Simulation summary

We ran r2SCAN on an ordered alloy with Ga substituting for 1 of 8 Al atoms in AlN (No. 186) (hexagonal wurtzite, P3m1-symmetric Al7GaN8 cell with no net charge, shear deformation in the (10-10)[-12-10] system, otherwise stress-free) and found that its Al-N bond length (most elongated bond of this type) under a shear strain of 0% is 1.880 Å, its Al-N bond length (most elongated bond of this type) under a shear strain of 1.4% is 1.883 Å, its Al-N bond length (most elongated bond of this type) under a shear strain of 3.5% is 1.888 Å, its Al-N bond length (most elongated bond of this type) under a shear strain of 7% is 1.895 Å, its Al-N bond length (most elongated bond of this type) under a shear strain of 10.5% is 1.903 Å and its Al-N bond length (most elongated bond of this type) under a shear strain of 14% is 1.911 Å.